First-principles data

PBE run on ordered Mg0.5Cd0.25Zn0.25Te (P1, #1), neutral point defect V(Zn) (site 1 of 2), 32-site supercell finished: average outward relaxation of the first-neighbor shell around the defect = -0.038 angstrom, maximum change in position of a host atom = 0.213 angstrom
r²SCANh run on Al3As2Sb (P3m1), Sn substituting for Sb, 1 in 4 finished: calculated E_gap (HOMO-LUMO) = 0.000 eV
MACE-MPA-0 (machine-learned potential) run on orthorhombic CaH2, (010) surface, 5.3 Å thick layer finished: surface formation energy = 0.78 J/m^2
PBE run on Ta2NbGe6 (tantalum niobium germanide) (C222, #21) finished: unit-cell edge length a = 5.001 angstrom, cell parameter along the b axis = 8.666 angstrom, length of lattice vector c = 6.810 angstrom